First-principles data

Sn2Ge3SeTe4 (No. 8), Te(Ge)^× (site 2 of 3), 30-atom supercell, elemental reference states; r2SCAN+rVV10; formation energy: 1.17 eV